Simulation summary

According to GGA-PBE, rock-salt CaO has a calculated minimum direct band gap of 4.019 eV. Measurements on it find a smallest direct gap of 6.88 eV (NaCl type, single crystal, 2 K, direct gap at X point).